Computed values

When the (001) surface of CaSn2Te3 [Immm] (13.4 Å film) is calculated with r2SCAN+SOC, the ionization energy is 4.8 eV.
When the (010) facet of YS2 [C2/m, no. 12] (film thickness 4.3 Å) is calculated with DFT-PBEsol, the ionization energy is 5.5 eV.
We ran DFT (r2SCAN) on the (11-20) facet of LiGeBiTe3 [P3m1, no. 156] (film thickness 4.3 Å) and found that its ionization energy is 4.8 eV.
When the (11-20) facet of Zn2Cd3S2Se3 [R3m, no. 160] (film thickness 4.1 Å) is calculated with DFT (r2SCAN), the ionization energy is 6.1 eV.
When a (111) film of Cs2MnBr6 (about 12 Å thick (on the ordered crystal's own axes)) is calculated with DFT (r2SCAN), the ionization energy is 6.2 eV.
We ran HSE12s+SOC on the (100) facet of SnZnCs2Te4 [I-42m, no. 121] (film thickness 13.5 Å) and found that its ionization energy is 5.4 eV.
When the (100) facet of Zn2CdTe3 [Cmc21, no. 36] (film thickness 6.6 Å) is calculated with GAM, the ionization energy is 5.5 eV.
We ran HSE12s+SOC on the (11-20) facet of Ga3InN2As2 [R3m, no. 160] (film thickness 7.2 Å) and found that its ionization energy is 5.2 eV.
When the (110) facet of Nb2Ba2O7 [C2/m, no. 12] (film thickness 12.4 Å) is calculated with DFT-PBEsol, the ionization energy is 6.2 eV.
We ran hybrid DFT (HSE06) on the (110) surface of ZnCN2 [I-42d] (12.4 Å film) and found that its ionization energy is 6.9 eV.
We ran DFT-PBEsol on the (101) facet of AlAuS2 [P42/m, no. 84] (film thickness 16.7 Å) and found that its ionization energy is 6.3 eV.
When the (11-20) facet of Al3InAs2Sb2 [P3m1, no. 156] (film thickness 10.6 Å) is calculated with optB88-vdW, the ionization energy is 5.0 eV.
When the (110) facet of chalcopyrite SnZnN2 (film thickness 8.4 Å) is calculated with r2SCAN+SOC, the ionization energy is 5.5 eV.
We ran DFT-PBEsol on the (010) facet of SnAg2SSe2 [Cmc21, no. 36] (film thickness 10.9 Å) and found that its ionization energy is 5.5 eV.
When GaTe (C2/m) is measured, the ionisation energy is 4.95 eV. We ran rVV10 on a 2D sheet of GaTe [R-3m, no. 166] (2 ML) and found that its ionization energy is 5.0 eV.
We ran HSE03+SOC on the (010) facet of VNaCs2O4 [P21/m, no. 11] (film thickness 15.3 Å) and found that its ionization energy is 6.0 eV.
When the (100) facet of SnGe2 [Imma, no. 74] (8.4 Å slab, dangling bonds saturated with H) is calculated with HSEsol (remark: doubtful: this k-mesh is coarse for a metal), the ionization energy is 4.7 eV.
When the (11-20) facet of InZnPS [R3m, no. 160] (film thickness 8.0 Å) is calculated with DFT (LDA), the ionization energy is 5.8 eV.
We ran DFT (r2SCAN) on the (001) facet of YLiF4 [I41/a, no. 88] (film thickness 10.7 Å) and found that its ionization energy is 9.2 eV.
When the (010) facet of Al4GaP4As [Cm, no. 8] (film thickness 3.9 Å) is calculated with DFT (r2SCAN), the ionization energy is 6.1 eV.
When a 2D sheet of AlCrSe3 [Cmc21, no. 36] (2 ML) is calculated with r2SCAN+rVV10, the ionization energy is 6.1 eV.
We ran hybrid DFT (HSE06) on the (010) facet of Na3Sr2CaSb2Bi [Amm2, no. 38] (film thickness 20.9 Å) and found that its ionization energy is 2.9 eV.
When the (11-20) facet of OsCrKO6 [P312, no. 149] (film thickness 7.6 Å) is calculated with DFT-PBEsol (remark: not the ground state), the ionization energy is 5.7 eV.
We ran DFT-PBEsol on the (100) facet of Ga5As4Sb [I-4, no. 82] (film thickness 13.6 Å) and found that its ionization energy is 4.7 eV.
When a sheet of Hf2S3Te [Pm] (1 layer) is calculated with HSE06+D3, the ionization energy is 5.3 eV.
When a sheet of HfSn2Se6 [P-31m] (1 layer) is calculated with mTASK, the ionization energy is 6.5 eV.
When the (110) facet of Tl5Br4I [I4/mmm, no. 139] (film thickness 6.6 Å) is calculated with DFT-PBEsol, the ionization energy is 5.1 eV.
We ran EV93 on the (001) facet of FeLaF6 [Fm-3m, no. 225] (film thickness 8.5 Å) and found that its ionization energy is 7.0 eV.
We ran DFT (r2SCAN) on a (010)-oriented film of Ag2RbCl3 (≈8-Å-thick layer, indices in the ordered crystal's lattice basis) and found that its ionization energy is 5.8 eV.
When the (010) facet of wolframite-type TaGaO4 (film thickness 16.7 Å) is calculated with SOGGA, the ionization energy is 7.4 eV.
When the (100) facet of GaIn4P5 [I-4, no. 82] (film thickness 18.3 Å) is calculated with HSE03, the ionization energy is 4.8 eV.
We ran r2SCAN+D3(BJ)-ATM on the (100) facet of NbRbAsO5Cl [P4/nmm, no. 129] (film thickness 6.7 Å) and found that its ionization energy is 7.3 eV.